{"formula": "Ba3AlF9", "sg": "#62", "case": "aluminum self-interstitial (Al_{i})", "xc": "r²SCAN with HSE06 band edges", "remark": "further charges may be stable", "E_ZPL (hole capture, initial charge 0) [eV]": 6.30, "E_rel (h⁺ capture at q = 0) [eV]": 1.17, "Eem (radiative h⁺ capture, initial charge 0) [eV]": 5.13, "emission linewidth at 300 K for hole capture by the 0 charge state [eV]": 0.66}